4H-SiC (P6₃mc, #186), missing silicon atom paired with hydrogen in an interstitial position, energetically preferred configuration in each charge state by DD-r2SCAN (remark: not checked against measurements) -> lowest eigenvalue of the elastic dipole tensor in charge state 0 (positive for lattice expansion) 3.9 eV, intermediate eigenvalue of the elastic dipole tensor in charge state 0 (positive for lattice expansion) 6.3 eV, P1 in the 0 charge state (elastic dipole principal values ordered P1 ≥ P2 ≥ P3, positive for dilatation of the crystal) 7.1 eV